First-principles data

According to r2SCAN+rVV10, Pb substituting for Co in Co3Si (space group P63/mmc) (1 in 18) has a density of states N(E) averaged over approximately EF ± 0.4 eV of 1.061 states/eV per atom.
At the MACE-MPA-0+D3(BJ) (machine-learned potential) level, a neutral vacant Hf site (site 2 of 2) in HfSnO4 (space group Pmmm) (24-atom simulation cell, with respect to the elemental phases) (remark: doubtful) shows a defect formation enthalpy ΔHf of 16.58 eV.
According to DFT (PBEsol), Ni12Sn3Bi (space group P4/mmm) has an E_f of -0.14 eV atom⁻¹.
Measurements on undoped YCuO2 (phase not stated) find an optical gap of 3.5 eV. At the r2SCAN meta-GGA level, Sn substituting for Y in delafossite YCuO2 (space group R-3m) (1 in 7) shows a theoretical maximum bandgap in the neighbourhood of the Fermi energy of 1.237 eV and a theoretical energy gap between occupied and unoccupied states of 0.253 eV.